According to r2SCAN+rVV10, CsTl2VO4 (#11) has an average volume per atom of 20.6 Å³/atom.

At the r2SCAN level, MgCo4P (R3m) shows an average volume per atom of 11.7 Å³/atom.

At the r2SCAN+rVV10 level, HgIn2Se4 (#227) shows a density of 6.67 g/cm3, a decomposition energy (negative if stable) of 6 meV/atom and a cohesive energy (E_coh) of 2.98 eV per atom. As measured, HgIn2Se4 (defect chalcopyrite, I-4) has a density of 6.3 g/cm³.

According to HSE06, Cu3PS4 (Pmn21) has a calculated energy gap of 2.24 eV.

At the TASK level, Na3Mg2SbO6 (C2/m) shows a calculated smallest vertical gap minus fundamental gap at the TASK level of 0.19 eV.

At the HSE06 level, LiLuO2 (P21/c) shows a calculated min. direct gap of 6.05 eV, a density of 8.48 g/cm3 and a decomposition energy (negative if stable) of 54 meV/atom.

At the r2SCANh level, PbZr2SnO6 (#160) shows an average volume per atom of 14.6 Å³/atom.

At the r2SCAN+rVV10 level, dolerophanite (Cu2O(SO4)) shows a density of 4.25 g/cm3, a decomposition energy (negative if stable) of 25 meV/atom and a cohesive energy (E_coh) of 4.32 eV per atom. In the lab, it shows a density of 4.171 g/cm³ (dolerophanite, 298 K, X-ray density, X-ray diffraction).

At the PBEsol level, L21 Fe2CrGa (#225) shows a heat of formation of -0.07 eV per atom.

According to r2SCAN+rVV10, LiCa3 (R-3m) has a calculated energy gap of 0.00 eV.

At the r2SCAN+rVV10 level, NbICl3 (#44) shows a heat of formation of -1.31 eV per atom.

At the r2SCAN level, KGdPdO3 (C2/m) shows a modulus of rigidity (G) of 47.6 GPa and a Young's modulus (Y) of 121 GPa.

At the r2SCAN+U level, Cs3Mn2F6 (#139) shows an average volume per atom of 19.9 Å³/atom.

At the r2SCAN level, Rb5AuSn4 (#2) shows a heat of formation of -0.34 eV per atom.

At the r2SCAN level, NaNiO (#139) shows a density of 3.74 g/cm3, a decomposition energy (negative if stable) of 153 meV/atom, a cohesive energy (E_coh) of 3.86 eV per atom and an electronic density of states at the Fermi level N(E_F) of 1.00 per eV per atom.

At the r2SCAN+U level, In2Hf3O9 (#5) shows a calculated energy gap of 3.56 eV.